Crystal  Space group  Case  Theory  Remark  WF [eV]
intermetallic TaW5  C2/m  (100) face, 19.0-Å-thick slab  DFT (PBEsol)  -  4.31
intermetallic Cu2Al5  -  (101) slab, thickness ≈ 8 Å, Ni substituted for the outermost Cu  HSE06 hybrid DFT  -  4.15
intermetallic Rh2NiAl4  R-3m  (0001) face, 13.3-Å-thick slab  r2SCAN meta-GGA  -  4.35
indium selenide In3Se4  C2/m  (110) face, 7.6-Å-thick slab  HSE03  -  4.37
intermetallic Co2NiCu3  P3m1  (11-20) face, 4.9-Å-thick slab  vdW-DF-cx  -  4.35
iron tungsten silicide Fe5WSi4  P4/mmm  (110) face, 3.8-Å-thick slab  r2SCAN meta-GGA  doubtful  4.56
disilicon carbide (Si2C)  I-4m2  (100) face, 9.7-Å-thick slab  WC  doubtful: the k-mesh, or the interpolation on it, may be too coarse  4.60
intermetallic CrIr2Rh  I4/mmm  (100) face, 7.5-Å-thick slab  r2SCAN meta-GGA  doubtful  5.11